First-principles data

gaseous WCl5(OtBu)⁻ (doublet, anion of: (tert-butoxo)pentachlorotungsten) was studied in ωB97X-D3(BJ), where its largest Cl-W-O angle equals 175 degrees.